| Formula | Symmetry | System | Method | Remark | Local spin population from Voronoi analysis [electrons] |
|---|---|---|---|---|---|
| 4H-silicon carbide | P6$_3$mc | complex formed by a vanadium-for-Si substitution and a Be-for-Si substitution, 4H polytype, charge 0, spin 1/2, on the hexagonal site of Si and the quasi-cubic site of Si, about C1 symmetry, nucleus: C with 3 Si at 1.86 Å, with the most spin | r2SCAN on HSE06 geometries | - | 0.525 |
| HfO2 | Pca21 | Ti on Hf's site, charge -2, spin 1, about C1 symmetry, nucleus: Hf with 7 O at 2.04 to 2.23 Å, 3.88 Å from the atom with the most spin | PBEsol on HSE06 geometries | the electron may be partly the host's own | 0.008 |